{"compound": "alpha-Al2O3", "space_group": "R-3c", "system": "F–Hf complex (F_O–Hf_Al), charge -1, spin 1/2, about C1 symmetry, nucleus: Al with 1 F at 1.76 Å and 5 O at 1.93 to 2.01 Å, 3.01 Å from the atom with the most spin", "method": "PBEsol on HSE06 geometries", "remark": "the isotropic part lacks core polarization", "a_iso(²⁷Al) [MHz]": 75.2, "axial part b of the aluminum-27 hyperfine interaction (A∥ = A_iso + 2b) [MHz]": 5.96}
{"compound": "wurtzite AlN", "system": "S–Zr complex (S_N–Zr_Al), charge 0, spin 1, about C3v symmetry, nucleus: Al with 4 N at 1.89 to 1.92 Å, 4.38 Å from the atom with the most spin", "method": "DD-PBE0 on HSE06 geometries", "remark": "the isotropic part lacks core polarization", "a_iso(²⁷Al) [MHz]": -2.59, "axial part b of the aluminum-27 hyperfine interaction (A∥ = A_iso + 2b) [MHz]": -0.12}